chalcopyrite zinc tin phosphide (#122), under biaxial strain of +2.4% in the (100) plane / PET-OMat-S+D3(BJ) (machine-learned potential) / elastic strain energy 7.907 meV atom⁻¹ / average in-plane stress (σ_xx + σ_yy)/2 (tensile > 0) 2.301 GPa
Ba2InO3Br (P4/nmm), -1% biaxial strain in the (001) plane / r2SCAN meta-GGA / elastic strain energy 1.918 meV atom⁻¹ / average in-plane stress (σ_xx + σ_yy)/2 (tensile > 0) -1.524 GPa
Al4As4SZn (#160), under biaxial strain of +2.4% in the (0001) plane / r2SCAN meta-GGA / elastic strain energy 12.77 meV atom⁻¹ / average in-plane stress (σ_xx + σ_yy)/2 (tensile > 0) 3.686 GPa
potassium strontium rhodium fluoride KSrRhF6 (#149), biaxially strained by +1.5% in the (11-20) plane, cell otherwise fixed / r2SCAN meta-GGA / elastic strain energy 2.622 meV atom⁻¹ / average in-plane stress (σ_xx + σ_yy)/2 (tensile > 0) 1.635 GPa